Task: estimate the r2SCAN result for a two-dimensional crystal of ordered SnSe0.75S1.25 (remark: doubtful: the cell and its end members may not have kept one structure).
Answer: mixing enthalpy ΔH_mix with respect to SnS2 and SnSe2 in the same 2D structure 6.233 meV per atom

Q: What does PBEsol give for a two-dimensional crystal of ordered SnSe1.5S0.5 (remark: doubtful: the cell and its end members may not have kept one structure)?
A: The mixing enthalpy ΔH_mix with respect to SnS2 and SnSe2 in the same 2D structure is 4.496 meV per atom.